According to HSE06, a (100)-oriented surface of Pt4Zn3Ga (space group I4/mmm) (10.0 Å film) has a theoretical bandgap energy of 0.00 eV.

According to r²SCAN, a neutral C interstitial in Zr8C3N2 (space group C2/m) (26-atom cell, from the pure elements) has a formation energy of -2.34 eV.